Calculated properties

Within HSE06-D3(BJ)//r2SCAN+rVV10 with a CCSD(T) cluster correction, the etch step (*N)2Si(OH)2 + H2O(g) → (*N)Si(OH)3 + *NH (H2O breaking the Si-N back bond; once the site has reacted with 1 H2O; the site also has a dative bond to *NH2) on β-Si3N4(0001) slab capped with 6.0 OH/nm² and 6.0 NH/nm² (lateral cell size: 1.50 nm²) (remark: r2SCAN+rVV10 missed its lab check on barriers; a higher saddle may lie on the way; includes the relief of any strain from the step before; other bonds change too; the surface is metastable, as it has a lower form) is found to have a reverse barrier of 2.21 eV.